DFT results

Task: estimate the r2SCAN+rVV10 result for amorphous Ta83Hf11Ti6 oxide (remark: a learned potential made the glass).
Answer: ρ 7.460 g/cm^3, elastic modulus 98.632 GPa, mean cationic coordination number ⟨CN⟩ 5.724, mean bond length 1.977 Å and energy of formation ΔEf -3.102 eV atom⁻¹

Q: What does r2SCAN+rVV10 give for melt-quenched amorphous Al₀.₆₂Y₀.₃₁La₀.₀₇O₁.₅ (remark: a learned potential made the glass)?
A: The ρ is 4.131 g/cm^3, the elastic modulus is 123.188 GPa, the mean cationic coordination number ⟨CN⟩ is 5.233, the mean bond length is 2.062 Å and the energy of formation ΔEf is -3.463 eV atom⁻¹.

Task: estimate the r2SCAN+rVV10 result for non-crystalline (SnO₂)₀.₇₁₇(In₂O₃)₀.₀₈₇(SiO₂)₀.₁₃(ZnO)₀.₀₆₅ (remark: a learned potential made the glass).
Answer: ρ 6.189 g/cm^3, elastic modulus 122.844 GPa, mean cationic coordination number ⟨CN⟩ 5.598, mean bond length 2.050 Å and energy of formation ΔEf -1.877 eV atom⁻¹

Q: What does r2SCAN+rVV10 give for melt-quenched amorphous Hf₀.₈₃Ti₀.₀₉Ta₀.₀₈O₂.₀₄ (remark: a learned potential made the glass)?
A: The ρ is 8.93 g/cm^3.

Q: What does r²SCAN give for a-Ni₀.₆₃B₀.₃₇ (remark: a learned potential made the glass)?
A: The ρ is 7.736 g/cm^3, the mean number of nearest neighbours is 11.377, the mean bond length is 2.297 Å and the energy of formation ΔEf is -0.173 eV atom⁻¹.

Q: What does r2SCAN+rVV10 give for melt-quenched amorphous As₀.₀₅Te₀.₅₈S₀.₃₇ (remark: a learned potential made the glass)?
A: The ρ is 4.63 g/cm^3.

Q: What does r2SCAN+rVV10 give for amorphous Si84Ba16 oxide (remark: a learned potential made the glass)?
A: The ρ is 2.90 g/cm^3.

Task: estimate the r2SCAN+rVV10 result for a-Si$_{28.1}$Ge$_{3.4}$Ca$_{2.7}$O$_{65.8}$ (remark: a learned potential made the glass; the cells have voids).
Answer: ρ 2.47 g/cm^3

Task: estimate the r2SCAN+rVV10 result for melt-quenched amorphous In₀.₇₇Si₀.₁₇Ge₀.₀₆O₁.₆₁ (remark: a learned potential made the glass).
Answer: ρ 6.01 g/cm^3

Task: estimate the r2SCAN+rVV10 result for melt-quenched amorphous Zn₀.₇₅Sn₀.₁₆Zr₀.₀₉O₁.₂₅ (remark: a learned potential made the glass).
Answer: ρ 5.914 g/cm^3, elastic modulus 107.194 GPa, mean cationic coordination number ⟨CN⟩ 4.723, mean bond length 2.024 Å and energy of formation ΔEf -1.850 eV atom⁻¹

Task: estimate the r2SCAN+rVV10 result for amorphous Ge37Se49Te14 (remark: a learned potential made the glass).
Answer: ρ 4.59 g/cm^3

Q: What does r2SCAN+rVV10 give for melt-quenched amorphous Sn₀.₆₅Ge₀.₂₂Zn₀.₁₃O₁.₈₇ (remark: a learned potential made the glass)?
A: The ρ is 5.90 g/cm^3.